Simulation summary

r2SCAN run on ZnO (zinc oxide) (P6_3mc), WZ, uniaxial strain ⊥ (11-20), laterally clamped finished: d(Zn–O) of the most stretched bond at tensile strain ε = 0% = 1.973 Å, d(Zn–O) of the most stretched bond at tensile strain ε = 1.2% = 1.981 Å, d(Zn–O) of the most stretched bond at tensile strain ε = 3% = 1.995 Å, d(Zn–O) of the most stretched bond at tensile strain ε = 6% = 2.021 Å, d(Zn–O) of the most stretched bond at tensile strain ε = 9% = 2.051 Å, d(Zn–O) of the most stretched bond at tensile strain ε = 12% = 2.086 Å